Formula, Space group, System, Theory, Remark, Valence band maximum below the vacuum level [eV]
(001)-oriented K2NaH2IO6·4H2O surface, P-1, -, r2SCAN, -, 5.6
(100)-oriented CaSnF6 surface, Fm-3m, -, r2SCAN, -, 9.7
(010)-oriented CsNa3P4O12·4H2O surface, Imm2, -, r²SCAN+rVV10, -, 7.5
(110)-oriented K2ZnSiTe4 surface, I-42m, -, r2SCAN, -, 3.3
HgZn2Te2S, Cmc21, (110) surface, r²SCAN+rVV10, -, 5.5
(100)-oriented Li2B2O4(OH)4 surface, P21/c, -, r²SCAN+rVV10, -, 6.4
Si2C6H18S, C2/c, (001) surface, r2SCAN, -, 5.9
LiAsTeO6, P312, (0001) surface, r2SCAN, -, 7.9
Ba3Sn2O7, I4/mmm, (001) surface, r2SCAN, -, 3.9
(11-20)-oriented ZnAlPSe surface, R3m, -, r2SCAN, -, 6.0
(100)-oriented POBr2F surface, P21/c, -, r²SCAN+rVV10, -, 7.8
(010)-oriented NaHoCl4 surface, P2/c, -, r²SCAN+rVV10, 4f levels left out, 7.7
(100)-oriented K2AuP surface, Cmcm, -, r²SCAN+rVV10, -, 1.7
(001)-oriented Li2HfSe3 surface, C2/m, -, r²SCAN+rVV10, -, 4.2
TlSe-type InGaTe2, I4/mcm, (110) surface, r2SCAN, -, 4.4
cubic Sr2Si, Fm-3m, (111) surface, r2SCAN, -, 2.5
(20-1)-oriented Ni2Ta8O15 surface, C2/c, -, r2SCAN, -, 4.1
(31-1)-oriented BaAl4O7 surface, C2/c, -, r2SCAN, -, 6.5
Cs3SbS3, P213, (100) surface, r²SCAN+rVV10, -, 3.7
(100)-oriented As2TeSe2 surface, C2/m, -, r2SCAN, -, 5.1
(001)-oriented SiAs4Se8 surface, P-4, -, r²SCAN+rVV10, -, 5.6
(010)-oriented SrNiF4 surface, Cmc21, -, r²SCAN+U, -, 7.4
β-GaO(OH), -, (010) slab, r2SCAN, -, 5.5
(010)-oriented Mg3MoN4 surface, Pmn21, -, r2SCAN, -, 4.8